Within r²SCAN, monoclinic (P21/c) HfO2 with Fe on 6.25% of the cation sites and compensating vacancies on 1.56% of the O sites (stress-free, one quasi-random Hf30Fe2O63 cell) (remark: not checked against measurements) is found to have an energy relative to the polar Pca21 phase of -65.3 meV per formula unit.
Within PBE0-D3(BJ)//ωB97X-D3(BJ), the gas-phase dissociative ionization e⁻ + MoCp(allyl)(CO)2 → Mo(allyl)(CO)2⁺ + Cp + 2 e⁻ (remark: not checked against measurements) is found to have a thermochemical threshold energy at 0 K of 11.46 eV.
Within binary-encounter-Bethe (BEB) theory on Hartree-Fock orbitals with an ωB97M-V threshold, gaseous n-C6H14 (name: hexane) is found to have a peak total electron-impact ionization cross section of 16.2 Å².
H2 adsorbed on amorphous WO3 with 4.1 OH per nm² (a model of tungsten's native oxide), carrying the product of O-H* + Ru(EtCp)2 → O-Ru(EtCp)* + EtCpH (A = 1.46 nm² per cell) was studied in transition-state theory on optB88-vdW//r²SCAN+rVV10 (remark: not checked against measurements; one patch of a glass that a learned potential made), where its Arrhenius activation energy of molecular desorption (250 °C) equals 0.24 eV, its log10 of the rate constant of molecular desorption in s⁻¹ (150 °C) equals 12.4 and its log10 of the rate constant of molecular desorption in s⁻¹ (250 °C) equals 13.0.
The reaction Si-CH3 + HF → Si-F + CH4 of one molecule with one Si-CH3 bond in organosilicate glass (SiCOH) with CH3/Si = 2/3 (Si₂₇C₁₈O₄₅H₅₄ model) (one site picked for a low-lying product, d(Si–C) = 1.84 Å, attacked Si bound to 3 O + 1 C, leaving C to 3 H + 1 Si, ∠Si–C–X = 107°, 112°, 113°) was studied in rev-vdW-DF2 on r²SCAN+rVV10 geometries (remark: barely checked against measurements; the glass is a bond-switching model; probably about 0.2 eV too low, to judge by coupled cluster on molecules), where its transition-state energy (relative to the free gas and the empty glass) equals 1.41 eV and its activation barrier (from the molecule's lowest state beside the bond) equals 1.61 eV.
the gas-phase dissociative electron attachment e⁻ + AsH2(CF3) → AsH2 + CF3⁻ was studied in ωB97M-V//ωB97X-D3(BJ) (remark: not checked against measurements), where its thermochemical threshold energy at 0 K equals 0.92 eV.
Within ωB97M-V//ωB97X-D3(BJ), gaseous GeCl(OtBu) (name: (tert-butoxo)chlorogermanium) (remark: not checked against measurements) is found to have an adiabatic electron affinity of 0.80 eV.
t-HfO₂:Sr (P42/nmc) with 3.12% Sr on the cation sublattice and 1.56% charge-compensating V_O on the O sublattice (in-plane lattice fixed to the polar phase's (111) plane at -3% biaxial strain, most stable orientation of this phase, one Hf₃₁SrO₆₃ special quasirandom structure) was studied in r²SCAN+rVV10 (remark: this method missed its lab check; the tetragonal cell is distorted, and is tetragonal only on average), where its energy relative to the polar Pca21 film equals 3.0 meV per formula unit.
Within ωB97M-V/C-PCM//B3LYP-D4, the rupture of the Ge–H bond of the Ge model cluster GeH(GeH₃)₂–H by HF(aq) (microsolvated by 4 additional H2O, c(etchant) = 1 mol/L, direct path without an adduct) (remark: this method missed its lab check; ωB97M-V's barriers for Ge and SiGe are far above those from measured etch rates) is found to have a Gibbs energy barrier at 25 °C (largest rise from the reactants or any minimum reached first) of 156.9 kJ/mol and a log10 of the Eyring rate per bond in s⁻¹ (25 °C, 1 mol/L of etchant) of -14.7.
a free-standing (101) slab of tetragonal (P42/nmc) HfO₂ with 6 cation layers (indexed on a 3.6 × 3.6 × 5.2 Å cell, 1×2 cell, bare, doped with 2 Y for Hf and 1 O vacancy per 89 Å² cell, dopants in the second cation layer) was studied in r²SCAN+rVV10 (remark: not checked against measurements; the doped film is only metastable), where its mean effective coordination number of Y equals 7.7, its mean bond length of Y equals 2.334 Å, its mean Bader charge of Y equals 2.26 e, its shortest distance from Y to Y equals 7.12 Å, its shortest distance from Y to O vacancy equals 4.18 Å and its mean change in the bond vectors far from the dopants equals 0.03 Å.
Within r²SCAN+rVV10//rev-vdW-DF2, the reaction SiH₂N(CH₃)₂* → SiHN(CH₃)₂* + H* on Ru/Si-terminated CsCl-type RuSi(110) (remark: the same calculation in rev-vdW-DF2 missed its lab check) is found to have an activation barrier from the adsorbed reactant of 0.59 eV.
Within GGA-PBEsol, t-ZrO₂ (space group P42/nmc) with uncompensated vacancies on 1.56% of the O sublattice (epitaxially matched to polar-phase (001) at -2% in-plane biaxial strain, oriented to minimize its own energy, Zr₃₂O₆₃ cell) (remark: not checked against measurements) is found to have a mean optical permittivity of 5.86.